Simulation summary

At the r2SCAN+U level, Na2NiInF7 (Pnma) shows a Ni 3d electron count per atom (filled states) of 8.1, an occupied Ni 3d band center relative to the valence band maximum of -1.43 eV, an In 5s electron count per atom (filled states) of 0.4, an occupied In 5s band center relative to the valence band maximum of -5.31 eV, an In 5p electron count per atom (filled states) of 0.5 and an occupied In 5p band center relative to the valence band maximum of -3.71 eV.